| crystal | system | functional | remark | base-10 logarithm of the equilibrium fractional coverage of the intact adsorbate at 250 °C, without reactions |
|---|---|---|---|---|
| SiOCH, modeled as methylated amorphous SiO2 with 2.8 Si-CH3 and 1.4 OH per nm² | hexanethiol adsorbed, 1.45 nm² slab cell, gas phase at 10 Pa | transition-state theory on optB88-vdW//r2SCAN+rVV10 | not checked against measurements; one patch of a glass that a learned potential made; the slab may have a lower form | -3.7 |
| hydroxylated monoclinic ZrO2(-111), with 4.5 bridging OH per nm² | HfCl4 adsorbed on a full inhibitor layer of acetylacetone (enol) (bound by Hacac + OH* → C5H7O2* + H2O; 3.0 per nm²), less one molecule per cell,, 1.33 nm² cell, gas at 10 Pa | transition-state theory on r2SCAN+rVV10 | not checked against measurements; the reference layer relaxed to a lower form; with estimated vibrations | 0.0 |
| bare (111) face of copper | dichlorobis(cyclopentadienyl)hafnium adsorbed on a full inhibitor layer of acetic acid (bound by AcOH → C2H3O2* + ½ H2; 6.7 per nm²), 1.48 nm² slab cell, gas phase at 10 Pa | transition-state theory on optB88-vdW//r2SCAN+rVV10 | not checked against measurements; with estimated vibrations | -9.3 |
| bare TiN(100) surface | imidazole adsorbed, 1.16 nm² slab cell, gas phase at 10 Pa | transition-state theory on r2SCAN+rVV10 | not checked against measurements; its electronic state is in doubt | -2.4 |